Simulation summary

According to r2SCAN+rVV10//rev-vdW-DF2, the reaction Ti(CH3CH(CH3)O)3(CH3C(CH3)O)* → Ti(CH3CH(CH3)O)3* + CH3C(CH3)O* on Al-terminated γ-TiAl(110) (remark: the same calculation in rev-vdW-DF2 missed its lab check; the barrier may be too low, as DFT didn't follow the whole path; the slab's lower magnetic state isn't used) has a forward barrier Ea,fwd, referenced to the adsorbed reactant of 1.19 eV.

At the RPBE//rev-vdW-DF2 level, Ti(CH3CH(CH3)O)4(NH) adsorbed on N/Ti-terminated TiN(100) (remark: the same calculation in rev-vdW-DF2 missed its lab check) shows a ΔE_form, energy zero set by solid Ti and CH4, H2O, NH3 and H2 gases of 6.57 eV.

At the PBEsol level, Ru substitution for Si at the (112)[1-10] symmetric tilt GB in C11b-type MoSi2 (one segregated atom for every 0.82 nm² of boundary) (remark: not checked against measurements; the solute relaxes over 1 Å off that site) shows a solute segregation energy to the energetically preferred site from a substitutional site in bulk MoSi2 (negative if bound) of -2.56 eV.

At the RPBE level, β′-AgZn (Pm-3m) shows a unit-cell edge length a of 3.228 Å. Experimentally, AgZn (Pm-3m) has a = 3.162 Å (CsCl type (B2)).

According to rev-vdW-DF2//r2SCAN+rVV10, the reaction [C4H12NSi]* + Mo(PhEt)2 → [C4H12NSi]Mo(PhEt)* + PhEt (Mo(PhEt)2 = bis(ethylbenzene)molybdenum) at a full inhibitor layer of bis(dimethylamino)dimethylsilane (bound by SiMe2(NMe2)2 + H* → SiC4H12N* + C2H7N; 2.1 per nm²), less one molecule per cell, on amorphous SiO2 with 4.1 OH per nm² (1.45 nm² cell) (remark: not checked against measurements; a lower path may exist; from a constrained structure, not a true saddle; one patch of a glass that a learned potential made; the reference layer relaxed to a lower form; the slab has a lower form) has a ΔE‡ relative to the separated reactants of 1.65 eV and an activation energy from the adsorbed state of 2.50 eV.

At the HSE06 (partly with r2SCAN force constants) + T-matrix and Boltzmann transport level, a vacancy on the Si sublattice of 4H-SiC (4H polytype, quasicubic silicon site, +2 charge state, defect density 1 × 10²⁰ cm⁻³, without phonon-electron scattering, orientational average) (remark: the same calculation in r2SCAN missed its lab check on dopants that give free carriers; the defect's scattering is probably a little low; the change in the bonds probably reaches beyond the atoms calculated; rough, as its electronic state depends on the k-points; a lower structure may have been missed; this charge state may not be the stable one) shows a suppression of the phonon thermal conductivity at 300 K of 70 % and an increase in inverse thermal conductivity at 300 K of 5.0 m K/kW.

According to r2SCAN+rVV10//rev-vdW-DF2, Ta(NH3)Cl2* → Ta(NH3)Cl* + Cl* on the N-terminated ε-TaN(10-11) surface (remark: this method puts whole depositions too far uphill) has a ΔE_rxn (species adsorbed separately) of -0.37 eV.

At the r2SCAN level, Nb at the coincidence interface of Mo(110) with Si-terminated 3C-SiC(111) (substituting on the most compressed Mo site, one solute atom per 0.84 nm², matched at 6:5 surface cells, rotated by 19.5°, SiC strained by 2.3% and 0.2%) (remark: not checked against measurements; an idealized interface, with no sites tried inside the SiC) shows an impurity segregation energy with respect to the substitutional position in bulk Mo (negative = attractive) of 0.15 eV.

At the r2SCAN+rVV10 level, the reaction SiCl2(g) → SiCl2* (addition to dangling bonds; the Si atom bridges the two sites) at two neighbouring atoms of a step's edge (bare Si and bare Si) on otherwise hydrogen-covered silicon (001)-(2×1) surface with SB steps in the nonrebonded configuration (slab model with a 4.73 nm² lateral cell) shows a d(Si–Si) in the product, shorter of two new bonds of 2.46 Å and a length of the longer of the two new Si–Si bonds in the product of 2.46 Å.

At the PBE0-D3(BJ)//ωB97X-D3(BJ) level, the gas-phase dissociative electron attachment e⁻ + Ag(C2H4) → Ag⁻ + C2H4 (remark: not checked against measurements) shows a minimum energy thermochemically required for the reaction at 0 K of -1.02 eV.

At the ωB97M-V//ωB97X-D3(BJ) level, the gas-phase dissociative ionization e⁻ + 4-ClC6H4NH2 → C6H5ClN⁺ (SMILES [NH]c1ccc(Cl)cc1) + H + 2 e⁻ (parent molecule: 4-chloroaniline) shows a minimum energy thermochemically required for the reaction at 0 K of 11.73 eV.

At the RPBE level, solute Cl at the coherent Ir(111)/Ru(0001) heterointerface (one solute atom per 0.77 nm², with Ru strained 0.5% and 0.5% to fit a 1:1 surface-cell match at 0° rotation) (remark: the same calculation in r2SCAN missed its lab check; an idealized interface, with no sites tried inside the Ru; the conductor would break within itself first) shows a change in Griffith work of interfacial separation per solute atom (Rice-Wang, negative if embrittling), solute on the ruthenium fracture surface of -6.05 eV.

According to LAK on r2SCAN geometries, a Zn atom (bonded to 4 O; 3.82 Å from the defect) at interstitial H (charge -1; as H on metal; nearest metals Zn at 1.7 Å, Zn at 1.8 Å, Zn at 2.2 Å, Zn at 2.7 Å and Zn at 2.9 Å) in a-InGaZnO (In:Ga:Zn = 1:1:4) (remark: such values missed their lab check; a learned potential made the glass; usually not the lowest form at this charge; the sign means little, as η is near 1) has a QCC C_Q for Zn-67 of 11.0 MHz.

At the scalar-relativistic LDA level, the isolated neutral Cr–Bi diatomic system (head-on impact, CM-frame energies, lowest electronic state obtained) (remark: not checked against measurements; lacks spin-orbit coupling, which matters here) shows a minimum approach distance at an energy of 1 eV of 1.937 Å, a minimum approach distance at an energy of 3 eV of 1.851 Å, a minimum approach distance at an energy of 10 eV of 1.673 Å, a minimum approach distance at an energy of 30 eV of 1.447 Å and a minimum approach distance at an energy of 100 eV of 1.162 Å.

At the PBEsol level, an anatase TiO2 supercell of 8 formula units with 2 Ti replaced by Lu and 1 O vacancy (lowest-energy config. found, stress σ = 0, s.g. P1, ideal anatase axes a ≤ b) (remark: the same calculation in PBEsol on the r2SCAN+rVV10 structure missed its lab check; the anatase cell is probably only metastable; the anatase cell is partly reconstructed) shows an ion-clamped dielectric constant in the a direction of 5.24, a relative permittivity at optical frequencies for E ∥ b of 5.11 and an ε∞ (E ∥ c) of 5.29.

According to LAK on r2SCAN geometries, SiGe (F-43m) at a substitutional Al doping level of 7.3×10²⁰ cm⁻³ (Si-site dopant fraction x = 3.12%) (atomically ordered alloy, neutral dopants on a regular lattice, r2SCAN cell of the dopant-free crystal, SOC off) (remark: the same calculation in HSE06 missed its lab check) has a theoretical doped-minus-undoped band gap difference using the host-like band edges of -0.055 eV.